Calculated properties

[HSE] bixbyite In2O3 (space group Ia-3), Ag on In's site, in its lowest form at each charge (remark: the supercell may bias an open shell's anisotropy; not checked against measurements): lowest of the three principal elastic dipole components, charge -1, Fermi level pinned to the VBM (positive = lattice dilation) = 2.3 eV, intermediate principal value of the elastic dipole tensor (positive = expansive) for charge state -1, Fermi level at the VBM = 5.2 eV, largest elastic dipole eigenvalue at charge -1, Fermi energy at the valence-band maximum (positive if the lattice expands) = 5.6 eV
[r²SCAN with HSE06 band edges] YAl3N4 (space group Cm, monoclinic), bismuth incorporated on the yttrium sublattice, ordered alloy, at the chemical-potential limit that minimizes the defect formation energy, μ_Bi = 0 eV and μ_Y = -2.89 eV referenced to the elements (remark: the host itself is unstable; the chemical potentials are unsure; the defect may not keep this charge in a larger cell; not checked against measurements): defect formation energy at the valence band maximum (q = -2) = 10.86 eV
[RPBE//rev-vdW-DF2] the reaction Ru(Me-amd)2(CO)2* → Ru(CH3NC(CH3)NCH2)(Me-amd)(CO)2* + H* on Ru(0001) precovered with 12.6 Si per nm², 1.59 nm² cell, Me-amd: N,N'-dimethylacetamidinate (remark: the surface itself rearranges; an adsorbed state may be short-lived; the layer has a lower arrangement that the search missed; the search may have missed a lower arrangement of the layer; the reactant is unbound in this method, so this means little): activation energy (E_a) relative to the adsorbed reactant state = 0.38 eV
[transition-state theory on rev-vdW-DF2//r²SCAN+rVV10] Ta(110) clean surface, reaction SiH3(NiPr2) → SiH3* + NiPr2* (dissociative adsorption), periodic surface cell, 1.23 nm² (remark: r2SCAN+rVV10 missed its lab check on barriers; a barrierless path may exist; a lower path may exist): log10 k (s⁻¹) for barrier crossing from the adsorbed state, 100 °C = 10.5, log10 k (s⁻¹) for barrier crossing from the adsorbed state, 200 °C = 11.1, log10 k (s⁻¹) for barrier crossing from the adsorbed state, 300 °C = 11.4, log10 k (s⁻¹) for barrier crossing from the adsorbed state, 400 °C = 11.6
[GGA-PBEsol] Si(001)-2×1 surface with an Ge top layer, clean apart from the reacting site, band of the Si-H stretch of SiH bonded to two Ge and Si (one mode per cell) at the reacting site after the step SiH2* → SiH* + H* (bridging neighbouring atoms of two dimers in one row (Ge and Ge)), supercell cross-section 2.4 nm² (remark: the product may have lower forms): harmonic frequency ω = 1950 1/cm
[rev-vdW-DF2] Rh(CH2CHCH2)(CO)2* → Rh(CO)2* + CH2CHCH2* on Al/Rh-terminated RhAl(110) with 15.8 Rh/nm² preadsorbed, cell cross-section 1.01 nm^2 (remark: the saddle is mainly another motion than the bond's breaking): Rh-C bond length in the transition state (breaking bond) = 2.23 Å, TS imaginary mode frequency with a frozen slab (absolute value) = 200 1/cm, Bader charge on the adsorbate in the transition state (net) = -0.45 e, ZPE correction to the forward barrier = -0.11 eV
[HSE] In_P near the Al2O3/In-terminated InP(001) interface, 1.1 Å into the InP from interface 2, the lower cation-terminated (001) face of InP against Al2O3, at a site bonded to 4 In (remark: one site in one model): integrated spin density in charge state +2 = 0.00 μ_B, shortest interatomic distance from the In atom to a bonded neighbour, O, charge state +2 = 2.153 Å, net atomic charge on the In atom from IAO population analysis, charge state +2 = 0.50 e
[GGA-PBEsol] (101)-oriented alpha-cristobalite SiO2 with 4.9 Q3 Si-OH surface sites per nm², band of the O-H stretch of weakly hydrogen-bonded OH bonded to In and Si (one mode per cell) at the reacting site before the step In-O-H* + HfCl4 → In-O-HfCl3* + HCl (earlier: InMe3 binds at O-H and loses Me as CH4, then H2O replaces the grafted group's Me with OH, releasing CH4 (twice)), supercell cross-section 1.6 nm² (remark: not checked against measurements; rough, from few k-points): total in-plane IR intensity per cell (both components added) = 910 km/mol
[PBEsol on r²SCAN geometries] TiC (space group Fm-3m, cubic), rhodium diffusing by the vacancy mechanism, on the C sublattice, in a pair with one C vacancy (remark: not checked against measurements): impurity–vacancy binding energy (positive if attractive) = 0.46 eV
[r²SCAN+rVV10 with HSE06 band edges] Al4Sb3As (space group P-43m), Ti on Al's site, an ordered alloy (remark: unreliable, as a larger cell changes the relaxation energy greatly; this method missed its lab check on levels): E_rel (e⁻ capture at q = +1) = 0.09 eV
[rev-vdW-DF2] surface step Al(CH3)3(ads) → Al(CH3)2(ads) + CH3(ads) on Al/Ir-terminated IrAl(110) with a preadsorbed CH3 coverage of 7.8 nm⁻², cell cross-section 1.02 nm^2 (remark: this method missed its lab check on clean surfaces' barriers; the surface itself rearranges; the layer rearranges into a higher form than its reference, and a lower one may exist; the clean surface was searched harder than the layer; getting through the layer probably has a higher barrier; no saddle was found on the path; it binds differently on the clean surface; the clean surface's value is doubtful): coverage-induced shift of the proposed path's energy maximum (vs. clean surface, gas-phase reference) = 3.04 eV
[rev-vdW-DF2] MoSe2/In2S3 heterobilayer with polar α-In2Se3-type In2S3, commensurate 2×2/√3×√3 heterobilayer, twist angle 30°, strain applied to the polar layer, whose dipole points at MoSe2 on its 4-fold coordinated face (remark: not checked against measurements): electric potential of the vacuum above relative to the vacuum below = 1.468 V
[harmonic transition-state theory on optB88-vdW//rev-vdW-DF2] reaction Cu(hfac)(cod)* → Cu(cyclo[CH2CH2CHCHCH2CHCHCH])(hfac)* + H* on Al-terminated θ-CuAl2(001) precovered with 3.8 C2H5 per nm², 1.83 nm² cell, cod: 1,5-cyclooctadiene, hfac: hexafluoroacetylacetonate (remark: the same calculation in rev-vdW-DF2 missed its lab check on clean surfaces' barriers; the layer rearranges into a higher form than its reference, and a lower one may exist; an adsorbed state may be short-lived; it may split as it lands; the surface itself rearranges; may be too fast, as any rise to the separated fragments isn't counted): log10(k_f/s⁻¹) at 200 °C = 1.2, log10(k_f/s⁻¹) at 300 °C = 3.3, log10(k_f/s⁻¹) at 400 °C = 4.8
[r²SCAN] amorphous Ga-Zn oxide (Ga:Zn = 2:1), O atom (bonded to 1 Ga and 2 Zn; 3.39 Å from the defect) at interstitial H (charge -1; as H on metal; nearest metals Zn at 1.7 Å, Ga at 1.7 Å, Ga at 2.8 Å, Ga at 3.0 Å and Ga at 3.4 Å) (remark: such values missed their lab check; a learned potential made the glass; usually not the lowest form at this charge): electric quadrupole coupling constant C_Q of the O-17 nucleus = 5.30 MHz, quadrupole asymmetry parameter η = 0.75
[PBEsol on r²SCAN geometries] hydroxylated α-Al2O3(0001), with 5.1 terminal OH and 5.1 bridging OH per nm², recoil ejection of OH from the surface, kick along the outward normal to the group OH as a whole, which has 1 O-Al bond to the surface and whose O lies 0.61 Å below the highest atom, 1.37 nm² cell at 0 K (remark: not checked against measurements): neutral OH removal energy at frozen geometry = 6.15 eV
[LAK with a full core hole on r²SCAN geometries] amorphous mixed oxide of indium, gallium and zinc in the atomic proportions 3:2:1, O atom (neighbours Ga at 1.94 Å (which has 5 O), Ga at 2.08 Å (6 O), In at 2.14 Å (6 O), In at 2.29 Å (6 O)), defect-free quenched configuration #5, spectral broadening 1 eV, measured ZnO peak used as the energy calibration standard (remark: such values missed their lab check; a learned potential made the glass): O K-edge onset energy (σ = 0.25 Mb) = 532.61 eV, center of gravity of the O K-edge absorption from 528 to 548 eV = 538.57 eV, O K-edge XANES peak energy (peak 1 of 3) = 534.6 eV, energy of the 2nd of 3 peaks in the O K-edge XANES = 537.6 eV, energy position of peak 3 of 3 in the O K-edge absorption spectrum = 539.0 eV
[PBEsol ΔSCF on r²SCAN+rVV10 geometries] pristine InAs (110) facet, surface As atom (bonded to 3 In, and to W of the adsorbate; 0.4 Å below the adsorbate-free surface's top heavy atom) beside the adsorbed product of the step WF6 → WF5* + F*, surface concentration Γ = 0.64 nm⁻² (remark: its lab check passed, but had no case like this; its calibration, in a metal, may not carry over; the product may have lower forms; less sure, as electrons probably drifted into a level that the hole pulls down): As 3d5/2 BE (vs. E_vac of the adsorbate-free surface, one-point calibration to experiment) = 45.68 eV
[transition-state theory on HSE06-D3(BJ)//r²SCAN+rVV10] clean AlAs(110), reaction SbH3(g) → SbH2* + H* (dissociative adsorption; SbH2 goes to the Al atom and H to the As atom) at two bonded surface atoms (bare Al and bare As), 1.36 nm² cell (remark: r2SCAN+rVV10 missed its lab check on barriers): log10 reaction rate (s⁻¹ per free site, from the gas, 1 Torr, 400 °C) = 2.5, log10 reaction rate (s⁻¹ per free site, from the gas, 1 Torr, 550 °C) = 2.6, log10 reaction rate (s⁻¹ per free site, from the gas, 1 Torr, 700 °C) = 2.7, log10 k for the surface reaction of the adsorbed reactant (k in s⁻¹, 400 °C) = 5.9, log10 k for the surface reaction of the adsorbed reactant (k in s⁻¹, 550 °C) = 7.2, log10 k for the surface reaction of the adsorbed reactant (k in s⁻¹, 700 °C) = 8.0
[r²SCAN with half a core hole] amorphous mixed oxide of indium, gallium and zinc in the atomic proportions 1:3:2, O atom (neighbours Ga at 1.84 Å (which has 4 O), Ga at 1.84 Å (4 O), Zn at 1.99 Å (4 O)), defect-free quenched configuration #8, spectral broadening 1 eV, measured ZnO peak used as the energy calibration standard (remark: not checked against measurements; a learned potential made the glass): O K-edge σ_abs at peak 1 of 3 = 1.00 Mb, absolute height of the 2nd of 3 peaks in the oxygen K-edge absorption spectrum = 1.12 Mb, oxygen K-edge X-ray absorption cross section at peak 3 of 3 = 0.46 Mb
[RPBE on rescaled r²SCAN geometries] Mo3Al (space group Pm-3n, cubic), free-standing wire, 0.44 nm across and running along [110],, 7-atom Al2Mo5 repeat unit (remark: this method missed its lab check on elements' work functions; counted from a Fermi level inside its gap): work function Φ = 3.68 eV
[DLPNO-CCSD(T)/CBS//B3LYP-D4 plus ωB97M-V/SMD solvation] HF2⁻-mediated Si–N bond breaking in the Si(NHSiH3)2(OH)-NHSiH3 cluster model of silicon nitride in water, plus 3 explicit H2O, etchant conc. 1 M, proceeding associatively (remark: this method missed its lab check): relative Gibbs energy of the adduct INT2 (25 °C, separated reactants as zero) = -0.3 kJ/mol, Int3 adduct free energy vs. free reactants (25 °C) = -2.9 kJ/mol
[r²SCAN+rVV10//rev-vdW-DF2] Ru(chd)(CO)3 adsorbed on Al-terminated RuAl(100) precovered with 1.2 chd per nm², 1.61 nm² cell, chd: 1,3-cyclohexadiene (remark: the same calculation in rev-vdW-DF2 missed its lab check on clean surfaces): adsorption energy, with more negative values meaning stronger binding = -1.33 eV, adsorption energy difference from the bare surface (positive if weaker) = -0.16 eV
[GGA-PBEsol] monoclinic (P21/c) HfO2 with C on 3.12% of the anion sites and compensating vacancies on 3.12% of the O sites, stress-free, Hf32C2O60 cell: average low-frequency dielectric constant at constant strain = 18.1, minimum principal static dielectric constant (clamped, constant strain) = 15.8, intermediate principal value of the clamped static dielectric tensor = 19.0, highest principal static k value at fixed strain = 19.6
[PBE0-D3(BJ)/SMD//B3LYP-D4 with no outer waters and a literature proton hydration energy] the aqueous equilibrium [Ce(C2H6O7P2)(H2O)6]⁺ ⇌ [Ce(C2H5O7P2)(H2O)6] + H⁺, ligand, in any protonation state: 1-hydroxyethane-1,1-diphosphonate (remark: the same calculation in ωB97M-V/SMD missed its lab check; the method's mean absolute error on like measurements is 4.1 log units): ionisation constant pKa at 25 °C = 3.6
[rev-vdW-DF2] bilayer of H-MoSeTe (Se-Mo-Te from the bottom) on H-MoSeTe (Te-Mo-Se from the bottom) in AbA BaB stacking, stacking written from the bottom layer up, anion sites capitalized (remark: not checked against measurements): interlayer shear mode of rigid layers = 15.6 1/cm, interlayer breathing frequency ω_LB in the rigid-layer model = 29.5 1/cm
[r²SCAN] amorphous mixed oxide of indium, gallium and zinc in the atomic proportions 1:3:6, O atom (bonded to 2 Ga and 1 Zn at 1.82 to 2.05 Å), undefected host, quenched structure no. 7 (remark: such values missed their lab check; a learned potential made the glass): electric quadrupole coupling constant C_Q of the O-17 nucleus = 5.40 MHz, quadrupole asymmetry parameter η = 0.51
[HISS] zinc-blende GaAs (space group F-43m, cubic), complex formed by nitrogen incorporated on the arsenic sublattice and an arsenic-site vacancy, total magnetic moment 0 μB for q = +3 and 1 μB for q = +2 (remark: one charge is never the lowest (negative U); such values missed their lab check): E_em for electron capture at q = +3 (vertical, if radiative) = 0.93 eV, vertical optical transition energy for electron ionization at q = +2 = 1.70 eV, vertical photoionization energy for hole emission from charge state +3 = 0.79 eV
[GGA-PBEsol] (10-10) face of beta-Si3N4 carrying 4.5 NH2 sites and 4.5 NH sites per nm², band of the symmetric N-H stretch of hydrogen-bonded NH2 bonded to Si (6 modes per cell) at the reacting site before the step N-H* + HfCl4 → N-HfCl3* + HCl, supercell cross-section 1.3 nm² (remark: such values missed their lab check in r2SCAN+rVV10): harmonic vibrational frequency (intensity-weighted average) = 3260 1/cm
[RPBE on rescaled r²SCAN geometries] WSi2 (space group I4/mmm, tetragonal), interstitial hydrogen, ground-state configuration, H adjacent to 2 Si and 2 W, H2 gas as the H reservoir (remark: not checked against measurements): dissolution energy neglecting zero-point vibrations = 1.52 eV, ΔE_sol (with r2SCAN ZPE correction) = 1.60 eV
[DD-r²SCAN] 3C-SiC (space group F-43m, cubic), platinum incorporated on the silicon sublattice, total magnetic moment 0 μB for q = +2 and 1 μB for q = +1 (remark: the same atoms are lower as another defect; such values missed their lab check): emission linewidth at 0 K for hole capture by the +1 charge state = 0.34 eV
[r²SCAN ΔSCF on r²SCAN+rVV10 geometries] clean Si0.5Ge0.5(100)-p(2×2) with buckled dimers, Si atom (bonded to H and 3 C) of intact adsorbed SiHMe3, surface concentration Γ = 0.82 nm⁻² (remark: not checked against measurements; one random arrangement of the alloy): initial-state part of the Si 2p3/2 shift (relative to Si bonded to H and 3 C in gaseous SiHMe3) = 2.04 eV
[r²SCAN] rock salt AlN with Li on 4.17% of the cation sites and Hf on 8.33% of the cation sites, stress-free, one quasi-random Al42Hf4Li2N48 cell (remark: not checked against measurements): a-axis lattice constant = 4.110 Å